SrPtGe3 (I4mm): calculated and measured properties

Superconducting temperature. In the lab it is 1 K (BaNiSn3 type, polycrystal, resistivity). Calculations give 0.57 K with r2SCAN, by Allen and Dynes formula, 0.19 K with PBEsol + spin-orbit coupling, 0.48 K with r²SCAN, 0.22 K with PBEsol + spin-orbit coupling, by Allen and Dynes formula, 0.22 K with PBEsol + spin-orbit coupling, by McMillan's formula and 0.56 K with r2SCAN, by McMillan's formula.

Lattice constant c. Measurements give 10.136 Å (BaNiSn3 type, powder, X-ray Rietveld refinement). Calculations give 10.11 Å with r²SCAN and 10.08 Å with GGA-PBEsol.